Q: What does PBEsol give for ScFeGe (space group I4/mmm)?
A: The density of states within about 0.2 eV of the Fermi level is 0.467 states/eV per atom, the spin polarisation near the Fermi level is -21.70 %, the shear modulus (Hill average) is 65.29 GPa, the Young's modulus (Hill average) is 164.3 GPa, the elastic constant C11 is 217.6 GPa and the elastic constant C12 is 45.62 GPa.